Simulation summary

When a Si atom (bonded to 3 O at 1.61 to 1.64 Å and 1 Si at 2.43 Å; 1.3 Å from the defect's centre; 0.6 Å into the amorphous SiO2 from the interface) at an O vacancy (charge 0; 0.2 Å into the amorphous SiO2 from the interface) in a stack of SiO2 on (110) silicon is calculated with HSE06 hybrid DFT (remark: one small model of the interface), the intrinsic-atomic-orbital (IAO) charge of Si (ground state) is 1.47 e.